Calculated properties

Within binary-encounter-Bethe (BEB) theory on Hartree-Fock orbitals with an ωB97M-V threshold, gaseous Pd(CO)2 (name: dicarbonylpalladium) (remark: not checked against measurements; Hartree-Fock's electronic state may differ from DFT's) is found to have a k_ion (Maxwellian electrons, kBT = 2 eV) of 3.5e-16 m³/s, a k_ion (Maxwellian electrons, kBT = 3 eV) of 2.3e-15 m³/s, a k_ion (Maxwellian electrons, kBT = 5 eV) of 1.4e-14 m³/s and a k_ion (Maxwellian electrons, kBT = 10 eV) of 6.8e-14 m³/s.

Within r2SCAN, interstitial Rh in 4H-SiC (P63mc) (net spin 1 μB at charge +2 and 2 μB at charge +1) (remark: the spin is unsure; such energies were too low in their lab check) is found to have a vertical transition energy for radiative electron capture, initial charge state +2 of 1.47 eV, a vertical optical transition energy for electron ionization at q = +1 of 2.24 eV, a vertical photoluminescence energy for hole capture at charge +1 of 0.37 eV and an E_abs for hole photoemission to the valence band from q = +2 (vertical) of 1.14 eV.

Cl on N's site in rock-salt TiN (Fm-3m) was studied in PBEsol (remark: not checked against measurements), where its ΔE^f (hydrostatic, ΔV/V0 = -1.5%) equals 318 meV, its ΔE^f (hydrostatic, ΔV/V0 = +1.5%) equals -314 meV, its change in defect formation energy at -2% biaxial strain in the (001) plane equals 719 meV, its change in defect formation energy at +2% biaxial strain in the (001) plane equals -634 meV, its formation energy relative to the unstrained crystal at -1% strain under [100] uniaxial stress equals 147 meV and its formation energy relative to the unstrained crystal at +1% strain under [100] uniaxial stress equals -133 meV.

Within r2SCAN+rVV10, tetragonal ZrO2:Al,V (P42/nmc, 6.25% Al and 6.25% V relative to all cations) (fully relaxed Zr28Al2V2O64 supercell, one special quasi-random structure) (remark: the tetragonal cell is distorted, and is tetragonal only on average) is found to have an effective coordination number (ECN) of Al of 4.9, an average bond length of Al of 1.873 Å, an effective coordination number (ECN) of Zr of 6.6, an average bond length of Zr of 2.142 Å, an effective coordination number (ECN) of V of 4.0 and an average bond length of V of 1.734 Å.

an isolated pair of neutral Co and Ni atoms (lowest electronic state found, spin-unrestricted) was studied in scalar-relativistic r2SCAN, where its ⟨S²⟩ value at R = 0.6 Å equals 3.75, its ⟨S²⟩ value at R = 0.7 Å equals 3.75, its ⟨S²⟩ value at R = 0.8 Å equals 3.75, its ⟨S²⟩ value at R = 0.9 Å equals 3.75, its ⟨S²⟩ value at R = 1 Å equals 3.76 and its ⟨S²⟩ value at R = 1.1 Å equals 3.77.

The reaction OH* + aniline → NHPh* + H2O on a-Ta2O5 (4.7 OH/nm²) (1.27 nm² periodic slab, gas held at 10 Pa) was studied in transition-state theory on HSE06-D3(BJ)//r2SCAN+rVV10 (remark: not checked against measurements; one patch of a glass that a learned potential made; the slab has a lower form), where its EA (Arrhenius) for volatile product desorption at 250 °C equals 0.40 eV and its decadic logarithm of the rate constant for release of the gaseous product from the surface in s⁻¹ at 250 °C equals 12.3.

Within LAK on r2SCAN geometries, an O atom (bonded to 2 In, 1 Ga and 1 Zn; to 2 In and 1 Ga without the defect; 3.86 Å from the defect) at an O vacancy holding two H (charge +2; as one H on metal and a hydroxyl; the missing O was bonded to 3 Zn; nearest metals Zn at 1.8 Å, Zn at 2.2 Å, Zn at 2.5 Å, Zn at 3.2 Å and In at 3.7 Å) in a-InGaZnO4 (cooling rate 270 K/ps) (remark: such values missed their lab check; a learned potential made the glass) is found to have a ¹⁷O NMR quadrupolar coupling parameter C_Q of -1.74 MHz.

Within r2SCAN, P on Si's site next to a vacancy of O in α-quartz SiO2 (P3221) (charge -1) is found to have a Bader charge of one O atom 3.7 Å from the defect center of -1.61 e, a Bader charge of one O atom 3.9 Å from the defect center of -1.63 e, a Bader charge of one Si atom 4.4 Å from the defect center of 3.21 e and a Bader charge of one O atom 4.8 Å from the defect center of -1.62 e.

The fluorine-oxygen pair (F_i–O_N) in wurtzite GaN (P6_3mc) (charge +1, spin 1/2, about C1 symmetry, nucleus: Ga with 4 N at 1.94 Å, 1.94 Å from the atom with the most spin) was studied in HSE06 (remark: this charge is never the stable one; the isotropic part lacks core polarization), where its gallium-69 contact hyperfine constant equals -82.1 MHz and its Ga-69 dipolar hyperfine constant A_dip (A∥ = A_iso + 2A_dip) equals -1.96 MHz.

Mo(CH3C(CH2)(CH3)N)((CH3)3CN) adsorbed on Mo/N-terminated β-Mo2N(001) was studied in RPBE//rev-vdW-DF2 (remark: the same calculation in rev-vdW-DF2 missed its lab check; the program warned about an electronic state), where its formation energy ΔEf with respect to solid molybdenum and gaseous CH4, NH3 and H2 equals 7.46 eV.

The reaction Ru(EtCp)2 → C14H17Ru* + H* (by C-H scission; Ru(EtCp)2 = bis(ethylcyclopentadienyl)ruthenium) at a full inhibitor layer of acetylacetone (enol) (bound by Hacac → C5H7O2* + ½ H2; 2.5 per nm²) on bare Ru(0001) slab (1.57 nm² of surface per supercell) was studied in rev-vdW-DF2//r2SCAN+rVV10 (remark: not checked against measurements; from a constrained structure, not a true saddle; the inhibitors move aside, over an unknown barrier), where its ETS relative to the separated reactants equals 0.26 eV, its activation energy from the adsorbed state equals 1.11 eV and its increase in TS energy caused by the inhibitor, relative to the uninhibited surface, each at its best site equals 2.09 eV.

the breakup of surface-bound SiBr2 into surface-bound SiBr and Br fragments on (021)-oriented, Si-terminated C49 TiSi2 (crystal axes chosen so that a < c < b) was studied in rev-vdW-DF2 (remark: this method missed its lab check; the surface itself rearranges), where its barrier height from the adsorbed reactant to the transition state equals 0.23 eV and its ETS relative to the gas-phase reactant equals -1.94 eV.

A Ti atom (bonded to 4 Cl, and to 2 N of the surface) of intact adsorbed TiCl4 on bare AlN(10-10) (coverage 1.08 per nm²) was studied in r2SCAN on r2SCAN+rVV10 geometries (remark: partly dissociated, with a bond stretched by over 18%), where its atoms-in-molecules (AIM) charge on Ti in the ground state equals 1.99 e.

Within LAK, cubic Laves phase NbBe2 (r²SCAN geometry) is found to have a Sharvin conductance per unit area through the (001) plane of 0.390 ×10¹⁵ S/m², a Sharvin conductance per unit area through the (110) plane of 0.398 ×10¹⁵ S/m² and a Sharvin conductance per unit area through the (111) plane of 0.389 ×10¹⁵ S/m².

Within ωB97M-V/SMD//B3LYP-D4, the third transition state in the aqueous cleavage of the Si-C bond of Si(OH)3-CH2SiH3 (a cluster model of SiC or SiCO) by H3PO4 (3 further explicit waters, etchant at 1 mol/L, dissociative path; at this point: H transfer) is found to have a partial charge on the central Si from IAO population analysis of 1.89 e and an IAO charge q(C) of the leaving atom of -0.89 e.

Within r2SCAN on HSE06 geometries, an oxygen–hafnium divacancy (V_O–V_Hf) in monoclinic HfZrO4 (Pc) (polar orthorhombic phase, Hf and Zr in alternate (001) planes, charge -3, spin 1/2, on the O site with 2 Hf and 1 Zr at a mean 2.11 Å, about C1 symmetry, nucleus: Zr with 7 O at 2.04 to 2.28 Å, 3.55 Å from the atom with the most spin) (remark: hardly checked against measurements for such a metal; much of the isotropic part may be the PAW potential's error; the isotropic part is numerically unsure by about 3 MHz; the orbital term is left out, and may be large; the isotropic part lacks core polarization; in a test radical the isotropic part was over 25% off the all-electron value) is found to have an isotropic hyperfine parameter a for zirconium-91 of -14.5 MHz.

The reaction Ge2H6(g) + H* → GeH3* + GeH4(g) (exchange with a surface group; the molecule's Ge atom gives one of its own H atoms to the leaving group, and takes the surface's) at a surface Ge atom next to Ge on Si(001)-(2×1)-H surface (slab model with a 2.36 nm² lateral cell) was studied in transition-state theory on HSE06-D3(BJ)//r2SCAN+rVV10 (remark: not checked against measurements), where its log10 of the rate constant in s⁻¹ from the adsorbed state at 800 °C equals 6.1 and its log10 of the rate constant in s⁻¹ from the adsorbed state at 1000 °C equals 7.3.

Within transition-state theory on rev-vdW-DF2//r2SCAN+rVV10, MoCl5 adsorbed on a full inhibitor layer of benzotriazole (bound by benzotriazole → C6H5N3*; 2.0 per nm²) on bare W(110) slab (1.48 nm² periodic slab, gas held at 10 Pa) (remark: not checked against measurements; with estimated vibrations) is found to have a log10 θeq of the intact molecule at 400 °C, neglecting reactions of -1.9.

Within HSE06 on r2SCAN geometries, an In atom (bonded to 5 O at 2.08 to 2.19 Å) in amorphous In-Ga-O with In:Ga = 1:1 (sample 1, generated by quenching, no defect introduced) (remark: such values missed their lab check, which had only other elements; a learned potential made the glass) is found to have an indium-115 quadrupolar coupling C_Q of 245 MHz.

Within r2SCAN, interstitial N at the coincidence interface of tetragonal MoSi2(110) with bcc Ta(110) (1.06 nm² of interface per solute atom, supercell with 3:7 surface cells, rotation angle 24.7°, in-plane strains in Ta of 1.4% and -3.1%) (remark: this method missed its lab check; an idealized interface, with no sites tried inside the Ta; the conductor would break within itself first) is found to have an effect of solute on work of separation, per solute atom, Rice-Wang (positive = cohesion-enhancing, negative = embrittling), MoSi2-side fracture surface carrying the solute of 0.74 eV and a solute effect on work of separation, ΔW_sep per unit area, solute on the MoSi2 cleavage surface of 0.11 J m-2.

gaseous BrF5 (name: bromine pentafluoride) was studied in B2GP-PLYP-D3(BJ)//ωB97X-D3(BJ) (remark: not checked against measurements; spin-contaminated), where its vertical detachment energy (VDE) of the anion equals 5.93 eV.

wurtzite AlN co-doped with Be (8.33% of cation sites) and Ge (8.33% of cation sites) (fully relaxed Al40Be4Ge4N48 supercell, one special quasi-random structure) was studied in LDA (remark: the same calculation in r2SCAN+rVV10 missed its lab check), where its electromechanical coupling coefficient k_t² equals 7.0 %.

a free-standing (101) film of 10 cation layers cut from rutile (P42/mnm) SnO2 (bare) was studied in LDA on r2SCAN+rVV10 geometries (remark: not checked against measurements), where its surface energy (mean of both faces) equals 1.8 J m-2, its formation energy from the bulk rutile polymorph (P42/mnm) equals 305.4 meV per cation and its size of the vacuum-level shift from one face to the other equals 0.00 eV.

Within HSE06 on r2SCAN geometries, an In atom (neighbours O at 2.04, 2.07, 2.10, 2.23 and 2.30 Å; nearest metal Ga at 3.26 Å; 2.69 Å from the defect) at interstitial H (charge 0; as H on metal; nearest metals In at 2.2 Å, In at 2.6 Å, Ga at 2.6 Å, In at 2.7 Å and In at 3.0 Å) in a-In–Ga–Zn–O with cation ratio In:Ga:Zn = 4:1:1 (remark: a learned potential made the glass; the structure isn't a minimum in HSE06; this method's Ga and In couplings were 30 to 70% too small in two measured radicals; the isotropic part lacks core polarization; this form is never the stable one in HSE06) is found to have an A_iso(¹¹⁵In) of -61.5 MHz, a weakest principal hyperfine coupling to the indium-115 nucleus of -59.8 MHz, a principal value of A(¹¹⁵In) with the second-largest magnitude of -61.0 MHz and a strongest principal hyperfine coupling to the indium-115 nucleus of -63.7 MHz.

An In atom (bonded to 5 O and 1 H; to 6 O without the defect; 1.85 Å from the defect) at an O vacancy holding two H (charge 0; as two H on metals; the missing O was bonded to 1 In and 2 Ga; nearest metals Ga at 1.8 Å, In at 2.1 Å, Ga at 2.5 Å, Zn at 3.3 Å and Ga at 3.4 Å) in a-In–Ga–Zn–O with cation ratio In:Ga:Zn = 2:3:1 was studied in HSE06 on r2SCAN geometries (remark: such values missed their lab check, which had only other elements; a learned potential made the glass), where its indium-115 quadrupolar coupling C_Q equals 201 MHz.

Within r2SCAN, the hydrogen-vacancy pair (H_i–V_Zr) in monoclinic ZrO2 (P2_1/c) (charge -3, C1 symmetry, local vibrational mode: the highest of 2, mainly a stretch of O-H) (remark: the structure may be metastable in r2SCAN; rough, as the stretch pulls hard on its neighbours) is found to have a harmonic vibrational frequency of 3353 1/cm, an ω_harm (defect H → D) of 2445 1/cm and a harmonic wavenumber after ¹⁶O → ¹⁸O isotopic substitution of one oxygen atom 0.98 Å from the defect's hydrogen of 3342 1/cm.

Within optB86b-vdW on r2SCAN geometries, vacancy-assisted silicon migration in hexagonal WC (P-6m2) (replacing carbon, with a carbon-site vacancy as its partner) (remark: not checked against measurements) is found to have a solute–vacancy binding energy (positive = attractive) of 0.20 eV.

Within rev-vdW-DF2, Ta in place of one Si atom 4.2 Å below the Ru/Si-terminated CsCl-type RuSi(110) surface (remark: this method missed its lab check on pure metals) is found to have a substitutional energy of Ta at the Si site (μ_Ta and μ_Si from the pure solids) of 0.40 eV.

Cl at the Cu(111)/Ru(0001) coincidence interface (0.72 nm² of interface per solute atom, supercell with 13:12 surface cells, rotation angle 16.1°, in-plane strains in Ru of -2.7% and -2.7%) was studied in PBEsol (remark: the same calculation in r2SCAN missed its lab check; an idealized interface, with no sites tried inside the Ru; the conductor would break within itself first), where its Rice-Wang change in cleavage work per impurity atom (negative when embrittling), impurity left on the Cu side of the cleaved interface equals -3.12 eV.

the gas-phase ion-pair formation e⁻ + TiCl2(NMe2)2 → TiCl2(NMe2)⁺ + NMe2⁻ + e⁻ was studied in r2SCAN-D4//ωB97X-D3(BJ) (remark: not checked against measurements), where its thermochemical threshold Eth(0 K) equals 10.16 eV.

Antimony replacing sulfur (Sb_S) in 2H-WS2 (P6_3/mmc) was studied in r2SCAN+rVV10 with HSE06 band edges (remark: this method missed its lab check), where its highest stable defect charge state equals 0.00 e and its lower limit of the stable charge states equals -1 e.

Hf0.5Zr0.5O2:Mn (Pca2₁, 6.25% cation-site substitution, 3.12% of O sites vacant for charge balance) (fully relaxed (zero stress), one Hf15Zr15Mn2O62 SQS realization, single ferroelectric domain, Voigt axes 1 ∥ long lattice vector and 3 ∥ P counted from fluorite) was studied in r2SCAN+rVV10 (remark: not checked against measurements), where its elastic constant C44 equals 80 GPa, its elastic constant C55 equals 78 GPa and its elastic constant C66 equals 111 GPa.